{"compound": "gas-phase reaction Al(CH3CH(CH3)O)(CH3)2 + Si(NH2)(OSiH3)3 → Al(NHSi(OSiH3)3)(CH3)2 + CH3CH(CH3)OH", "system": "second reactant: a molecular model of an amino group on oxide; surface modeled: silicon oxynitride", "method": "PBE0-D3(BJ)//ωB97X-D3(BJ)", "remark": "not checked against measurements; the pair has a much lower bound form, so the molecule may stay on the site instead; the new group bends back onto the metal, which a surface may not allow", "H(products) − H(reactants) at 298 K [kJ mol⁻¹]": 21.8}